First-principles data

r2SCAN+rVV10 predicts that the band of the C-H stretch of CH bonded to two C and Hf (5 modes per cell) at the reacting site before the step O-H* + O-Hf(C5H5)(NMe2)2* → (O)2Hf(C5H5)(NMe2)* + HNMe2 (earlier: HfCp(NMe2)3 binds at O-H and loses NMe2 as HNMe2) on amorphous SiO2 with 4.1 OH per nm² (1.5 nm² cell) (remark: one small patch, and a learned potential made the glass) has an average length of the stretching bonds of 1.081 Å and a bond-projected interatomic force constant in Cartesian coordinates of 33.6 eV/Å².
r2SCAN+rVV10 gives the band of the Si-H stretch of SiH bonded to Ge and two Si (one mode per cell) at the reacting site after the step GeH4(g) → GeH3* + H* (at the two atoms of one dimer (bare Si and bare Ge)) on Si(001)-(2×1) slab with the remaining surface sites passivated by hydrogen (2.4 nm² per periodic cell) (remark: the product may have lower forms) an average length of the stretching bonds of 1.492 Å and a bond-projected interatomic force constant in Cartesian coordinates of 16.1 eV/Å².